Formula, Symmetry, Method, Result
Ca2PdPtGa4Sn2, Amm2, DFT (PBEsol), formation energy -0.6 eV atom⁻¹
In2MgSiO6, "R-3, no. 148", DFT-LDA, K0 165 GPa